Simulation summary

t-HfO2 (112) slab in vacuum (P42/nmc, 8 cation layers), hkl in the 3.6 × 3.6 × 5.2 Å cell setting, 3 NH3/36 Å² adsorbed on each face by one-shot HSE06 on r²SCAN+rVV10 orbitals and geometries (remark: not checked against measurements; the film left that phase as it relaxed, and what it became depends on the search) → slab energy in excess of the bulk crystal and free NH3 at 0 K, divided by the total area of both surfaces 0.040 J/m²